We ran r2SCAN on a Be2 Co1 Ho1 Ni2(111) slab [No. 65] and found that its E_surf is 2.25 J/m2. When the (101) surface of Y2ScAlO6 [P42] is calculated with r2SCAN (remark: perhaps lowered by a distortion), the E_surf is 1.40 J/m2.